Simulation summary

At the r2SCAN level, In₃Hg₂ (R3̄m) shows a net moment of 0.00 μB per atom.
According to r2SCAN+rVV10, ordered GeTe₀.₇₅Se₀.₂₅ (Pm) has a net moment of 0.00 μB per atom.
At the PBEsol level, Mg₆Si₄C₄O₇ (P3̄m1) shows a net moment of 0.00 μB per atom.
According to r2SCAN, ZnHgBi₂Ba₄O₁₂ (R3̄) has a net moment of 0.00 μB per atom.